Calculations on monolayer TiOCl2 (NbOI2 type) (uniform polarization reversal at fixed lattice) with LDA (remark: not checked against measurements) yield a polarization switching barrier of 55.46 meV per 8-atom cell.
Calculations on 2D NbOI2 (monolayer, NbOI2 prototype) (at +4% strain along the metal-oxygen chain axis with the other axis held, uniform polarization reversal at fixed lattice) with r2SCAN+rVV10 (remark: not checked against measurements) yield a polarization switching barrier of 176.76 meV per 8-atom cell.